Relaxed structures from a DFT study of Ag substituting for Si at the coincidence interface of Si-terminated CoSi2(111) with Ta-terminated WC-type TaN(0001)

They can include metastable forms and reference structures, such as a clean host or a free molecule. Learned potentials proposed many of the starting structures, and made any amorphous part.

A periodic cell (AgCo35N36Si69Ta48), relaxed in r2SCAN with the first 45 atoms held:
189
Lattice="9.3964 3.255 0 -7.5171 6.51 0 -0.1639 0.9145 26.5371" pbc="T T T"
Si 1.687 0.742 0.128
Si -0.131 4.011 0.103
Si 3.576 4.045 0.129
Si 7.318 3.988 0.099
Si -3.946 4.058 0.101
Si -2.024 7.272 0.135
Si 1.707 7.274 0.096
N 1.868 2.199 21.622
N -0.972 2.737 21.575
N 6.531 3.838 21.599
N 3.727 4.382 21.619
N 0.939 4.903 21.608
N -1.88 5.462 21.583
N -4.708 6.033 21.604
N 5.61 6.568 21.572
N -2.832 8.194 21.626
N 2.803 7.103 21.67
N -0.011 7.632 21.677
N 1.852 9.805 21.669
Ta 0.573 3.221 23.025
Ta 5.259 4.99 23.018
Ta -3.072 6.56 23.031
Ta -2.212 3.837 23.082
Ta 8.086 4.396 23.073
Ta 2.438 5.461 23.113
Ta -0.325 5.97 23.085
Ta -5.94 7.055 23.11
Ta 4.397 7.661 23.074
Ta -1.253 8.77 23.114
Ta 3.425 2.756 23.169
Ta 1.547 8.18 23.328
Si 5.187 3.729 25.204
Si 1.699 3.808 25.207
Si 3.328 7.011 25.234
Si -0.369 7.232 25.238
Si -4.138 7.261 25.209
Si 1.672 10.322 25.232
Si -2.219 3.852 25.54
Co -0.35 2.758 25.626
Co -2.204 6.015 25.647
Co 5.301 6.028 25.629
Co -5.937 5.936 25.697
Co 1.456 6.027 25.702
Co -0.284 9.345 25.703
Co 3.421 2.764 26.134
Si -0.178 1.851 1.569
Si -5.809 5.111 1.579
Si -2.04 5.117 1.575
Si 1.701 5.12 1.585
Si 5.459 5.126 1.571
Si -0.163 8.377 1.583
Si 3.588 1.868 1.79
Co -3.923 4.036 2.338
Co -0.173 4.023 2.34
Co 7.339 4.038 2.338
Co 1.712 7.291 2.345
Co 1.672 0.761 2.372
Co 3.586 4.074 2.382
Co -2.014 7.272 2.379
Si -2.052 2.949 3.132
Si -3.93 6.2 3.138
Si -0.144 6.186 3.138
Si 1.699 2.954 3.158
Si 5.474 2.96 3.154
Si 3.593 6.234 3.151
Si 1.681 9.453 3.154
Si 1.694 0.799 4.673
Si -3.933 4.05 4.651
Si -0.168 4.044 4.655
Si 7.339 4.046 4.654
Si 3.585 4.053 4.685
Si -2.044 7.312 4.68
Si 1.715 7.308 4.66
Co -2.055 2.957 5.418
Co 1.709 2.964 5.45
Co 5.467 2.974 5.446
Co -3.937 6.234 5.413
Co -0.156 6.224 5.419
Co 3.588 6.222 5.44
Co 1.695 9.479 5.443
Si -2.049 5.138 6.136
Si -0.179 1.887 6.2
Si 3.59 1.888 6.215
Si 1.712 5.14 6.208
Si 5.468 5.144 6.22
Si -0.172 8.392 6.208
Si 3.587 8.397 6.168
Si -2.085 2.972 7.706
Si 1.712 2.982 7.737
Si 5.474 3.008 7.729
Si -0.156 6.232 7.704
Si 3.589 6.213 7.731
Si -3.909 6.263 7.69
Si 1.698 9.495 7.732
Co -2.048 5.142 8.363
Co -0.207 1.93 8.525
Co 3.623 1.928 8.546
Co 1.712 5.135 8.527
Co -0.193 8.403 8.527
Co 3.633 8.39 8.455
Co 5.45 5.153 8.56
Si -5.811 7.319 9.105
Si -2.048 7.3 9.239
Si 1.731 7.332 9.182
Si -3.884 4.083 9.307
Si -0.186 4.101 9.284
Si 7.337 4.072 9.284
Si 3.576 4.08 9.365
Si 3.656 8.376 10.71
Si 3.613 1.897 10.815
Si -0.175 1.966 10.78
Si 1.681 5.172 10.788
Si 5.44 5.208 10.819
Si -0.226 8.471 10.771
Ag -2.004 5.266 10.867
Co -5.846 7.318 11.304
Co 1.743 7.403 11.424
Co 7.287 4.05 11.66
Co 3.522 4.164 11.823
Co -3.894 3.96 11.993
Co 0.012 4.191 12.084
Si -0.096 6.529 12.128
Si 1.754 2.809 12.25
Si -1.9 2.879 12.217
Si 5.362 3.087 12.184
Si 3.549 6.36 12.19
Co -2.208 7.447 12.196
Si 1.772 9.574 12.222
Si -4.23 6.227 12.284
Ta 5.314 4.94 14.172
Ta 3.463 2.759 14.292
Ta 8.118 4.36 14.325
Ta 2.44 5.425 14.306
Ta -5.959 7.11 14.281
Ta 1.554 8.107 14.342
Ta 0.556 3.278 14.446
Ta -2.223 3.894 14.427
Ta 4.379 7.665 14.367
Ta -1.196 8.681 14.382
Ta -0.387 5.96 14.464
Ta -3.105 6.55 14.471
N 3.743 4.374 15.746
N 1.88 2.206 15.809
N 6.556 3.842 15.782
N -4.725 6.014 15.837
N 5.595 6.552 15.806
N 2.799 7.063 15.814
N -2.809 8.187 15.844
N 1.865 9.787 15.788
N -0.985 2.738 15.854
N 0.916 4.895 15.877
N -1.907 5.466 15.931
N -0.006 7.62 15.868
Ta 5.301 4.919 17.224
Ta 3.433 2.751 17.252
Ta 0.611 3.28 17.289
Ta -2.221 3.826 17.292
Ta 8.123 4.371 17.258
Ta 2.489 5.456 17.261
Ta -0.324 6.003 17.315
Ta -3.157 6.556 17.305
Ta -5.972 7.088 17.258
Ta 4.355 7.629 17.268
Ta 1.552 8.171 17.279
Ta -1.266 8.725 17.279
N 1.869 2.201 18.721
N -0.964 2.738 18.724
N 6.555 3.838 18.708
N 3.739 4.377 18.707
N 0.931 4.918 18.732
N -1.895 5.462 18.74
N -4.727 6.008 18.724
N 5.608 6.544 18.71
N 2.796 7.09 18.733
N -0.009 7.638 18.747
N -2.837 8.189 18.73
N 1.859 9.797 18.728
Ta 5.299 4.921 20.15
Ta 3.427 2.754 20.184
Ta 0.612 3.288 20.167
Ta -2.214 3.835 20.164
Ta 8.118 4.369 20.173
Ta 2.49 5.467 20.186
Ta -0.321 6.008 20.193
Ta -3.15 6.556 20.173
Ta -5.974 7.091 20.185
Ta 4.359 7.642 20.175
Ta 1.548 8.177 20.232
Ta -1.27 8.719 20.19

A periodic cell (AgCo35N36Si69Ta48), relaxed in r2SCAN with the first 45 atoms held:
189
Lattice="9.3964 3.255 0 -7.5171 6.51 0 -0.1639 0.9145 26.5371" pbc="T T T"
Si 1.687 0.742 0.128
Si -0.131 4.011 0.103
Si 3.576 4.045 0.129
Si 7.318 3.988 0.099
Si -3.946 4.058 0.101
Si -2.024 7.272 0.135
Si 1.707 7.274 0.096
N 1.868 2.199 21.622
N -0.972 2.737 21.575
N 6.531 3.838 21.599
N 3.727 4.382 21.619
N 0.939 4.903 21.608
N -1.88 5.462 21.583
N -4.708 6.033 21.604
N 5.61 6.568 21.572
N -2.832 8.194 21.626
N 2.803 7.103 21.67
N -0.011 7.632 21.677
N 1.852 9.805 21.669
Ta 0.573 3.221 23.025
Ta 5.259 4.99 23.018
Ta -3.072 6.56 23.031
Ta -2.212 3.837 23.082
Ta 8.086 4.396 23.073
Ta 2.438 5.461 23.113
Ta -0.325 5.97 23.085
Ta -5.94 7.055 23.11
Ta 4.397 7.661 23.074
Ta -1.253 8.77 23.114
Ta 3.425 2.756 23.169
Ta 1.547 8.18 23.328
Si 5.187 3.729 25.204
Si 1.699 3.808 25.207
Si 3.328 7.011 25.234
Si -0.369 7.232 25.238
Si -4.138 7.261 25.209
Si 1.672 10.322 25.232
Si -2.219 3.852 25.54
Co -0.35 2.758 25.626
Co -2.204 6.015 25.647
Co 5.301 6.028 25.629
Co -5.937 5.936 25.697
Co 1.456 6.027 25.702
Co -0.284 9.345 25.703
Co 3.421 2.764 26.134
Si -0.236 1.882 1.577
Si -5.867 5.137 1.587
Si -2.097 5.15 1.584
Si 1.644 5.148 1.588
Si 5.402 5.157 1.577
Si -0.223 8.409 1.59
Si 3.506 1.909 1.792
Co -3.988 4.072 2.345
Co -0.24 4.061 2.348
Co 7.27 4.076 2.347
Co 1.601 0.79 2.384
Co 3.519 4.111 2.386
Co -2.089 7.314 2.381
Co 1.64 7.323 2.351
Si -2.128 2.993 3.148
Si -4.004 6.241 3.147
Si 3.516 6.275 3.148
Si 1.619 2.994 3.163
Si 5.393 3.002 3.167
Si -0.229 6.231 3.154
Si 1.599 9.489 3.152
Si 1.546 0.88 4.694
Si -4.073 4.133 4.669
Si -0.321 4.126 4.671
Si 3.435 4.126 4.694
Si 7.187 4.138 4.671
Si -2.191 7.394 4.692
Si 1.554 7.378 4.675
Co -2.204 3.057 5.445
Co -4.077 6.322 5.426
Co -0.331 6.296 5.449
Co 3.433 6.297 5.428
Co 1.527 9.561 5.435
Co 1.543 3.056 5.456
Co 5.31 3.06 5.465
Si -0.344 1.971 6.223
Si 3.419 1.981 6.224
Si -2.223 5.231 6.224
Si 1.544 5.232 6.227
Si 5.306 5.238 6.23
Si -0.344 8.477 6.23
Si 3.427 8.483 6.154
Si -2.271 3.122 7.742
Si 1.449 3.125 7.745
Si -0.408 6.343 7.744
Si 3.371 6.348 7.712
Si -4.158 6.395 7.712
Si 1.45 9.618 7.726
Si 5.234 3.114 7.76
Co 3.355 8.541 8.375
Co 3.315 2.071 8.541
Co -0.425 2.026 8.554
Co -2.308 5.294 8.553
Co 1.474 5.295 8.557
Co 5.259 5.299 8.556
Co -0.428 8.506 8.553
Si 1.455 0.948 9.277
Si -4.194 4.216 9.27
Si -0.428 4.216 9.34
Si 7.108 4.157 9.316
Si 3.369 4.262 9.321
Si -2.359 7.469 9.307
Si 1.47 7.472 9.26
Si -0.424 2.054 10.77
Si 3.176 2.187 10.78
Si -2.411 5.28 10.778
Si 1.403 5.412 10.782
Si 5.298 5.372 10.809
Si -0.496 8.46 10.796
Ag 3.258 8.579 10.847
Co 7.112 4.024 11.716
Co 3.419 4.48 11.735
Co -2.643 7.545 11.686
Co -0.485 4.273 11.781
Co 1.363 1.349 11.95
Co -3.936 4.114 12.04
Co 1.103 7.317 12.032
Si 5.127 3.169 12.072
Si -2.152 2.84 12.228
Si 1.58 3.504 12.21
Si -0.903 6.44 12.198
Si -4.464 6.386 12.286
Si 3.347 6.609 12.286
Si 1.521 9.575 12.312
Ta 3.448 2.695 14.19
Ta 5.35 4.93 14.156
Ta -1.175 8.651 14.209
Ta 8.133 4.372 14.343
Ta 2.511 5.372 14.342
Ta 0.57 3.227 14.427
Ta -2.146 3.896 14.432
Ta -3.027 6.527 14.355
Ta -5.966 7.04 14.379
Ta 4.441 7.66 14.399
Ta 1.636 8.096 14.418
Ta -0.208 5.915 14.457
N 6.577 3.813 15.737
N 3.788 4.327 15.735
N 1.898 2.169 15.803
N -4.658 6.008 15.839
N 5.65 6.533 15.803
N 2.858 7.033 15.846
N 0.038 7.607 15.834
N -2.776 8.167 15.753
N 1.874 9.777 15.838
N -0.958 2.721 15.87
N 0.982 4.853 15.882
N -1.837 5.467 15.882
Ta 3.466 2.728 17.22
Ta 5.331 4.895 17.211
Ta -1.241 8.706 17.229
Ta 0.64 3.261 17.29
Ta -2.189 3.818 17.286
Ta 8.143 4.354 17.267
Ta 2.528 5.434 17.272
Ta -0.291 5.992 17.304
Ta -3.115 6.543 17.269
Ta -5.94 7.072 17.276
Ta 4.396 7.615 17.276
Ta 1.579 8.156 17.296
N 1.893 2.191 18.716
N -0.944 2.729 18.722
N 6.569 3.82 18.697
N 3.764 4.357 18.7
N 0.952 4.905 18.73
N -1.873 5.457 18.726
N -4.694 5.999 18.72
N 5.633 6.532 18.706
N 2.82 7.077 18.738
N 0.004 7.63 18.735
N -2.812 8.176 18.705
N 1.876 9.787 18.736
Ta 5.311 4.913 20.145
Ta 3.44 2.747 20.176
Ta 0.623 3.282 20.167
Ta -2.202 3.83 20.162
Ta 8.127 4.363 20.174
Ta 2.502 5.459 20.187
Ta -0.311 6.003 20.189
Ta -3.137 6.552 20.164
Ta -5.962 7.087 20.187
Ta 4.372 7.637 20.177
Ta 1.557 8.171 20.235
Ta -1.261 8.713 20.179

A periodic cell (AgCo35N36Si69Ta48), relaxed in r2SCAN with the first 45 atoms held:
189
Lattice="9.3964 3.255 0 -7.5171 6.51 0 -0.1639 0.9145 26.5371" pbc="T T T"
Si 1.687 0.742 0.128
Si -0.131 4.011 0.103
Si 3.576 4.045 0.129
Si 7.318 3.988 0.099
Si -3.946 4.058 0.101
Si -2.024 7.272 0.135
Si 1.707 7.274 0.096
N 1.868 2.199 21.622
N -0.972 2.737 21.575
N 6.531 3.838 21.599
N 3.727 4.382 21.619
N 0.939 4.903 21.608
N -1.88 5.462 21.583
N -4.708 6.033 21.604
N 5.61 6.568 21.572
N -2.832 8.194 21.626
N 2.803 7.103 21.67
N -0.011 7.632 21.677
N 1.852 9.805 21.669
Ta 0.573 3.221 23.025
Ta 5.259 4.99 23.018
Ta -3.072 6.56 23.031
Ta -2.212 3.837 23.082
Ta 8.086 4.396 23.073
Ta 2.438 5.461 23.113
Ta -0.325 5.97 23.085
Ta -5.94 7.055 23.11
Ta 4.397 7.661 23.074
Ta -1.253 8.77 23.114
Ta 3.425 2.756 23.169
Ta 1.547 8.18 23.328
Si 5.187 3.729 25.204
Si 1.699 3.808 25.207
Si 3.328 7.011 25.234
Si -0.369 7.232 25.238
Si -4.138 7.261 25.209
Si 1.672 10.322 25.232
Si -2.219 3.852 25.54
Co -0.35 2.758 25.626
Co -2.204 6.015 25.647
Co 5.301 6.028 25.629
Co -5.937 5.936 25.697
Co 1.456 6.027 25.702
Co -0.284 9.345 25.703
Co 3.421 2.764 26.134
Si -0.165 1.844 1.57
Si -5.801 5.103 1.581
Si -2.028 5.108 1.574
Si 1.711 5.112 1.581
Si 5.47 5.117 1.568
Si -0.156 8.369 1.582
Si 3.6 1.849 1.788
Co -3.912 4.026 2.333
Co -0.156 4.015 2.341
Co 7.353 4.032 2.334
Co 1.716 7.281 2.342
Co 1.684 0.748 2.377
Co 3.598 4.059 2.372
Co -2.002 7.256 2.38
Si -2.036 2.943 3.123
Si 5.49 2.944 3.134
Si -3.914 6.184 3.147
Si 3.602 6.222 3.123
Si 1.715 2.939 3.156
Si -0.132 6.175 3.154
Si 1.693 9.44 3.153
Si -3.906 4.034 4.645
Si 7.372 4.033 4.648
Si -0.132 4.032 4.657
Si 3.61 4.02 4.671
Si -5.79 7.277 4.68
Si -2.018 7.268 4.68
Si 1.719 7.288 4.658
Co 1.738 2.936 5.447
Co 5.503 2.926 5.409
Co -2.013 2.962 5.404
Co -3.901 6.198 5.433
Co 3.598 6.2 5.393
Co 1.721 9.454 5.444
Co -0.139 6.193 5.45
Si 5.496 5.115 6.112
Si -0.151 1.865 6.194
Si 3.626 1.858 6.203
Si -2.015 5.117 6.217
Si 1.739 5.111 6.206
Si -0.144 8.36 6.224
Si 3.61 8.363 6.165
Si 1.743 2.948 7.737
Si 5.53 2.936 7.693
Si -2.018 2.978 7.688
Si -3.856 6.229 7.711
Si -0.128 6.191 7.749
Si 3.613 6.183 7.676
Si 1.735 9.446 7.731
Co 5.504 5.108 8.325
Co -0.185 1.884 8.514
Co 3.672 1.893 8.526
Co 1.756 5.104 8.525
Co 3.674 8.348 8.452
Co -2.011 5.133 8.554
Co -0.139 8.357 8.552
Si -5.773 7.288 9.073
Si -3.863 4 9.22
Si 1.787 7.29 9.232
Si -0.133 4.048 9.331
Si 7.348 4.024 9.284
Si 3.652 4.063 9.313
Si -2.008 7.29 9.359
Si 3.747 8.356 10.704
Si -0.207 1.852 10.762
Si 3.622 1.913 10.774
Si -2.019 5.141 10.8
Si 1.775 5.093 10.784
Ag 5.574 5.205 10.815
Si -0.106 8.356 10.793
Co -5.81 7.322 11.263
Co 1.921 7.313 11.518
Co -0.176 4.101 11.731
Co 3.489 4.063 11.915
Co -2.04 7.22 11.891
Co 7.392 3.771 11.993
Si 0.08 6.349 12.102
Si 1.697 2.808 12.226
Si 5.335 2.941 12.188
Co -3.612 4.181 12.2
Si -4.188 6.343 12.247
Si 3.796 6.301 12.178
Si 1.947 9.514 12.239
Si -1.843 2.689 12.314
Ta 5.313 4.93 14.155
Ta 3.435 2.774 14.31
Ta 2.439 5.471 14.287
Ta -5.949 7.133 14.295
Ta 1.526 8.131 14.341
Ta 0.534 3.31 14.415
Ta 8.14 4.349 14.383
Ta -3.108 6.544 14.44
Ta 4.354 7.684 14.381
Ta -1.219 8.665 14.39
Ta -2.227 3.886 14.462
Ta -0.389 5.978 14.454
N 3.738 4.388 15.734
N 1.861 2.224 15.808
N 6.55 3.842 15.784
N -4.726 6.024 15.838
N 5.589 6.559 15.805
N 2.785 7.074 15.819
N -2.824 8.191 15.846
N 1.869 9.786 15.816
N -0.984 2.742 15.866
N 0.914 4.911 15.868
N -1.92 5.462 15.928
N -0.015 7.619 15.878
Ta 5.295 4.923 17.223
Ta 3.426 2.758 17.253
Ta 0.606 3.289 17.284
Ta -2.226 3.829 17.3
Ta 8.12 4.374 17.273
Ta 2.485 5.462 17.256
Ta -0.332 6.005 17.314
Ta -3.163 6.56 17.299
Ta -5.976 7.094 17.264
Ta 4.349 7.633 17.269
Ta 1.547 8.175 17.285
Ta -1.275 8.727 17.28
N 1.865 2.207 18.721
N -0.964 2.743 18.728
N 6.548 3.84 18.711
N 3.735 4.381 18.707
N 0.928 4.922 18.73
N -1.9 5.467 18.74
N -4.728 6.011 18.725
N 5.602 6.546 18.713
N 2.792 7.093 18.735
N -0.014 7.64 18.748
N -2.842 8.19 18.73
N 1.857 9.799 18.735
Ta 3.425 2.756 20.184
Ta 0.611 3.291 20.167
Ta -2.216 3.837 20.166
Ta 8.116 4.371 20.176
Ta 5.296 4.922 20.15
Ta 2.488 5.468 20.185
Ta -0.322 6.009 20.192
Ta -3.152 6.558 20.173
Ta -5.975 7.093 20.187
Ta 4.357 7.644 20.177
Ta 1.546 8.179 20.234
Ta -1.272 8.72 20.191

A periodic cell (AgCo35N36Si69Ta48), relaxed in r2SCAN with the first 45 atoms held:
189
Lattice="9.3964 3.255 0 -7.5171 6.51 0 -0.1639 0.9145 26.5371" pbc="T T T"
Si 1.687 0.742 0.128
Si -0.131 4.011 0.103
Si 3.576 4.045 0.129
Si 7.318 3.988 0.099
Si -3.946 4.058 0.101
Si -2.024 7.272 0.135
Si 1.707 7.274 0.096
N 1.868 2.199 21.622
N -0.972 2.737 21.575
N 6.531 3.838 21.599
N 3.727 4.382 21.619
N 0.939 4.903 21.608
N -1.88 5.462 21.583
N -4.708 6.033 21.604
N 5.61 6.568 21.572
N -2.832 8.194 21.626
N 2.803 7.103 21.67
N -0.011 7.632 21.677
N 1.852 9.805 21.669
Ta 0.573 3.221 23.025
Ta 5.259 4.99 23.018
Ta -3.072 6.56 23.031
Ta -2.212 3.837 23.082
Ta 8.086 4.396 23.073
Ta 2.438 5.461 23.113
Ta -0.325 5.97 23.085
Ta -5.94 7.055 23.11
Ta 4.397 7.661 23.074
Ta -1.253 8.77 23.114
Ta 3.425 2.756 23.169
Ta 1.547 8.18 23.328
Si 5.187 3.729 25.204
Si 1.699 3.808 25.207
Si 3.328 7.011 25.234
Si -0.369 7.232 25.238
Si -4.138 7.261 25.209
Si 1.672 10.322 25.232
Si -2.219 3.852 25.54
Co -0.35 2.758 25.626
Co -2.204 6.015 25.647
Co 5.301 6.028 25.629
Co -5.937 5.936 25.697
Co 1.456 6.027 25.702
Co -0.284 9.345 25.703
Co 3.421 2.764 26.134
Si -0.124 1.82 1.573
Si -5.758 5.079 1.579
Si -1.982 5.086 1.572
Si 1.754 5.086 1.582
Si 5.514 5.094 1.566
Si -0.113 8.342 1.581
Si 3.664 1.815 1.79
Co -3.86 4.002 2.329
Co -0.105 3.984 2.341
Co 7.402 4.001 2.336
Co 1.77 7.247 2.338
Co 1.742 0.719 2.375
Co 3.656 4.027 2.37
Co -1.944 7.225 2.387
Si -1.98 2.909 3.117
Si 1.781 2.905 3.14
Si 3.667 6.188 3.118
Si 1.754 9.402 3.127
Si 5.555 2.907 3.155
Si -3.847 6.149 3.156
Si -0.068 6.138 3.158
Si -3.791 3.979 4.64
Si -0.026 3.97 4.657
Si 3.748 3.96 4.673
Si 7.481 3.957 4.652
Si -5.653 7.216 4.682
Si -1.893 7.211 4.686
Si 1.842 7.206 4.651
Co -1.918 2.888 5.396
Co 1.882 2.886 5.421
Co 5.623 2.855 5.447
Co -3.756 6.134 5.449
Co 3.743 6.132 5.388
Co 1.858 9.363 5.406
Co -0.016 6.129 5.453
Si -0.019 1.79 6.099
Si 3.757 1.78 6.237
Si -1.872 5.035 6.23
Si 5.626 5.035 6.171
Si 1.88 5.051 6.191
Si -0.004 8.294 6.234
Si 3.759 8.29 6.168
Si -1.851 2.836 7.671
Si 5.675 2.81 7.736
Si 1.947 2.875 7.693
Si -3.649 6.098 7.733
Si 0.049 6.138 7.738
Si 3.815 6.104 7.658
Si 1.948 9.342 7.681
Co 0.053 1.764 8.313
Co 5.641 4.976 8.478
Co 1.958 5.088 8.499
Co 3.891 8.232 8.467
Co 3.807 1.734 8.587
Co -1.768 4.991 8.586
Co 0.071 8.302 8.587
Si 0.145 3.919 9.216
Si 7.563 3.981 9.221
Si -5.589 7.134 9.178
Si -3.586 3.84 9.261
Si 3.734 3.885 9.273
Si -1.796 7.173 9.347
Si 1.982 7.296 9.269
Si -5.272 4.887 10.644
Ag 0.176 1.719 10.737
Si 5.534 4.831 10.67
Si 2.016 5.277 10.686
Si -1.511 4.93 10.838
Si -3.766 8.065 10.828
Si 0.042 8.46 10.825
Co -3.322 3.431 11.829
Co 3.437 3.909 11.803
Co -1.719 7.138 11.789
Co 2.321 7.568 11.816
Co 7.198 4.03 11.892
Co 0.526 4.26 11.946
Co -5.337 6.662 11.923
Si 3.945 6.07 12.131
Si 5.299 2.822 12.204
Si -3.374 5.589 12.192
Si 0.445 6.517 12.203
Si 1.884 2.382 12.361
Si -1.224 2.853 12.362
Si 1.755 9.67 12.357
Ta 5.275 4.92 14.205
Ta 2.387 5.476 14.22
Ta 4.323 7.695 14.22
Ta 3.42 2.806 14.393
Ta 0.504 3.317 14.412
Ta -2.322 3.896 14.402
Ta 8.088 4.371 14.409
Ta -0.447 6.002 14.42
Ta -3.192 6.64 14.412
Ta -6.015 7.156 14.399
Ta 1.498 8.139 14.406
Ta -1.266 8.704 14.398
N 1.832 2.241 15.848
N 6.521 3.856 15.817
N 3.705 4.417 15.772
N 0.876 4.933 15.826
N -4.768 6.035 15.816
N 5.552 6.568 15.776
N 2.766 7.093 15.782
N -1.023 2.776 15.853
N -1.981 5.489 15.876
N -0.043 7.622 15.874
N -2.854 8.232 15.867
N 1.819 9.803 15.853
Ta 5.269 4.943 17.233
Ta 2.46 5.479 17.242
Ta 4.325 7.648 17.239
Ta 3.398 2.777 17.282
Ta 0.575 3.309 17.286
Ta -2.256 3.852 17.279
Ta 8.091 4.392 17.287
Ta -0.365 6.016 17.296
Ta -3.19 6.573 17.29
Ta -6.004 7.107 17.288
Ta 1.521 8.184 17.298
Ta -1.296 8.737 17.293
N 1.843 2.219 18.731
N -0.987 2.759 18.724
N 6.531 3.85 18.716
N 3.715 4.398 18.71
N 0.907 4.935 18.719
N -1.92 5.475 18.728
N -4.744 6.015 18.717
N 5.583 6.563 18.703
N 2.779 7.101 18.725
N -0.033 7.645 18.748
N -2.859 8.197 18.733
N 1.838 9.807 18.744
Ta 3.415 2.762 20.191
Ta 0.599 3.298 20.168
Ta -2.227 3.844 20.161
Ta 8.106 4.378 20.181
Ta 5.286 4.93 20.153
Ta 2.478 5.475 20.183
Ta -0.333 6.014 20.189
Ta -3.162 6.562 20.171
Ta -5.984 7.098 20.193
Ta 4.348 7.648 20.171
Ta 1.538 8.182 20.237
Ta -1.282 8.725 20.195

A periodic cell (AgCo35N36Si69Ta48), relaxed in r2SCAN with the first 45 atoms held:
189
Lattice="9.3964 3.255 0 -7.5171 6.51 0 -0.1639 0.9145 26.5371" pbc="T T T"
Si 1.687 0.742 0.128
Si -0.131 4.011 0.103
Si 3.576 4.045 0.129
Si 7.318 3.988 0.099
Si -3.946 4.058 0.101
Si -2.024 7.272 0.135
Si 1.707 7.274 0.096
N 1.868 2.199 21.622
N -0.972 2.737 21.575
N 6.531 3.838 21.599
N 3.727 4.382 21.619
N 0.939 4.903 21.608
N -1.88 5.462 21.583
N -4.708 6.033 21.604
N 5.61 6.568 21.572
N -2.832 8.194 21.626
N 2.803 7.103 21.67
N -0.011 7.632 21.677
N 1.852 9.805 21.669
Ta 0.573 3.221 23.025
Ta 5.259 4.99 23.018
Ta -3.072 6.56 23.031
Ta -2.212 3.837 23.082
Ta 8.086 4.396 23.073
Ta 2.438 5.461 23.113
Ta -0.325 5.97 23.085
Ta -5.94 7.055 23.11
Ta 4.397 7.661 23.074
Ta -1.253 8.77 23.114
Ta 3.425 2.756 23.169
Ta 1.547 8.18 23.328
Si 5.187 3.729 25.204
Si 1.699 3.808 25.207
Si 3.328 7.011 25.234
Si -0.369 7.232 25.238
Si -4.138 7.261 25.209
Si 1.672 10.322 25.232
Si -2.219 3.852 25.54
Co -0.35 2.758 25.626
Co -2.204 6.015 25.647
Co 5.301 6.028 25.629
Co -5.937 5.936 25.697
Co 1.456 6.027 25.702
Co -0.284 9.345 25.703
Co 3.421 2.764 26.134
Si -0.18 1.808 1.569
Si -2.045 5.075 1.578
Si 1.696 5.074 1.585
Si 5.457 5.085 1.573
Si -0.167 8.334 1.585
Si 3.584 8.323 1.584
Si 3.583 1.808 1.789
Co -3.929 3.987 2.346
Co -0.178 3.97 2.343
Co 7.337 3.99 2.336
Co 1.705 7.234 2.347
Co 1.67 0.708 2.376
Co 3.582 4.021 2.375
Co -2.02 7.219 2.384
Si -2.059 2.892 3.143
Si 5.468 2.901 3.14
Si -0.153 6.124 3.141
Si 1.678 9.391 3.138
Si 1.696 2.893 3.156
Si -3.934 6.137 3.162
Si 3.587 6.173 3.153
Si 7.336 3.947 4.65
Si -3.941 3.944 4.664
Si -0.184 3.924 4.66
Si 3.573 3.951 4.681
Si -5.814 7.195 4.676
Si -2.061 7.186 4.686
Si 1.702 7.186 4.664
Co 1.701 2.85 5.446
Co -2.07 2.852 5.439
Co 5.451 2.859 5.417
Co -0.177 6.079 5.424
Co 3.582 6.111 5.45
Co 1.707 9.36 5.414
Co -3.944 6.105 5.456
Si -0.182 8.268 6.126
Si -0.186 1.761 6.175
Si 3.583 1.767 6.207
Si -2.061 5.008 6.215
Si 1.702 5.011 6.217
Si 5.456 5.012 6.223
Si 3.577 8.269 6.222
Si -2.094 2.82 7.738
Si 1.696 2.816 7.737
Si 5.458 2.836 7.703
Si -0.191 6.035 7.713
Si 3.59 6.044 7.737
Si -3.946 6.057 7.745
Si 1.705 9.296 7.694
Co -0.194 8.225 8.337
Co -0.231 1.7 8.471
Co 3.611 1.732 8.523
Co -2.082 4.976 8.541
Co 1.707 4.983 8.539
Co 5.449 4.974 8.559
Co 3.578 8.185 8.566
Si -5.827 7.161 9.107
Si -0.19 3.863 9.233
Si 1.668 7.136 9.232
Si 7.318 3.831 9.312
Si 3.575 3.873 9.316
Si -2.043 7.137 9.284
Si -3.931 3.871 9.366
Si -0.247 1.66 10.731
Si 1.757 4.942 10.798
Si 5.493 4.92 10.816
Si -2.087 4.959 10.804
Si -3.927 8.143 10.789
Ag -0.127 8.118 10.822
Si 3.536 8.124 10.832
Co -5.861 7.091 11.303
Co -0.164 3.848 11.508
Co 3.553 3.867 11.723
Co -3.833 3.8 11.835
Co 7.221 3.868 11.937
Si -0.067 5.97 11.981
Co -2.157 6.948 12.049
Si 1.696 2.619 12.214
Si -1.916 2.696 12.222
Si 5.318 2.717 12.173
Si 3.712 6.003 12.196
Co 1.872 7.101 12.173
Si -4.193 6.017 12.27
Si 1.775 9.458 12.289
Ta 5.321 4.939 14.154
Ta 3.436 2.792 14.306
Ta -5.952 7.13 14.274
Ta 4.367 7.656 14.3
Ta 0.548 3.35 14.379
Ta -2.221 3.923 14.378
Ta 8.136 4.395 14.363
Ta 2.432 5.449 14.361
Ta -0.328 6.076 14.415
Ta -1.204 8.719 14.395
Ta -3.108 6.61 14.455
Ta 1.545 8.175 14.453
N 1.86 2.24 15.787
N -0.979 2.784 15.835
N 6.569 3.875 15.79
N 3.75 4.399 15.764
N -4.723 6.027 15.811
N 5.608 6.576 15.767
N 2.8 7.092 15.837
N -2.82 8.226 15.848
N 1.874 9.835 15.831
N 0.92 4.94 15.862
N -1.9 5.505 15.896
N -0.005 7.657 15.909
Ta 5.306 4.944 17.22
Ta 3.43 2.774 17.253
Ta 0.609 3.31 17.27
Ta -2.216 3.857 17.269
Ta 8.127 4.403 17.267
Ta 2.496 5.479 17.271
Ta -0.329 6.025 17.307
Ta -3.156 6.575 17.292
Ta -5.968 7.114 17.256
Ta 4.363 7.651 17.253
Ta 1.557 8.198 17.31
Ta -1.269 8.748 17.288
N 1.867 2.22 18.716
N -0.962 2.762 18.717
N 6.555 3.857 18.711
N 3.742 4.393 18.709
N 0.929 4.934 18.728
N -1.895 5.477 18.731
N -4.723 6.022 18.718
N 5.612 6.563 18.702
N 2.803 7.106 18.74
N -2.837 8.203 18.73
N 1.863 9.819 18.738
N -0.012 7.652 18.755
Ta 5.3 4.931 20.148
Ta 3.427 2.762 20.184
Ta 0.612 3.298 20.162
Ta -2.213 3.844 20.158
Ta 8.119 4.38 20.174
Ta 2.491 5.475 20.187
Ta -0.321 6.015 20.191
Ta -3.15 6.564 20.169
Ta -5.972 7.101 20.184
Ta 4.362 7.651 20.172
Ta 1.549 8.186 20.238
Ta -1.27 8.728 20.192
